Computed values

When a neutral Sr-on-Ir antisite defect in Sr2CeIrO6 in #14 (periodic cell with 40 atoms) is calculated with PBEsol, the mean density of states in a window of roughly ±0.4 eV centred on EF is 0.322 states/eV per atom, the spin polarization near the Fermi level is -53.88 % and the total magnetization of the cell is 4.995 μB.

We ran r2SCAN on NbMoCo4 in #164 (remark: doubtful) and found that its net magnetic moment μ is 1.0 Bohr magnetons per atom.

We ran r2SCAN on CoNi2Al2 in I4/mmm and found that its unit-cell parameter a is 2.796 Å, its cell length c is 14.40 Å, its density is 6.793 g/cm^3, its average nearest-neighbour interatomic distance is 2.424 Å and its shortest interatomic distance is 2.417 Å.

We ran PBEsol on neutral N in an interstitial position in Sc2MnPt9 in #123 (periodic cell with 24 atoms) and found that its mean density of states in a window of roughly ±0.4 eV centred on EF is 0.624 states/eV per atom, its spin polarization near the Fermi level is 17.97 %, its total magnetization of the cell is 8.635 μB and its maximum spin magnetic moment on a single atom is 3.811 μB.

When a neutral Al interstitial in LaIr2Al3 in P6/mmm (36-atom cell, from the pure elements) is calculated with PBEsol, the energy of formation is 2.4 eV.

When the InAlSe2(100) surface in #2 (film thickness 9.9 Å) is calculated with HSE06, the calculated minimum direct energy gap is 2.072 eV.

We ran SCAN on a Pb-for-Al substitution in Ba2Mg3Al in #166 (1 out of 4) (remark: doubtful: it includes the strain energy of another functional's geometry) and found that its substitution energy is -1.3 eV.

When the (311) surface of Ta in Im-3m (6.4 Å film) is calculated with vdW-DF2, the mean density of states in a window of roughly ±0.2 eV centred on EF is 1.283 states/eV per atom.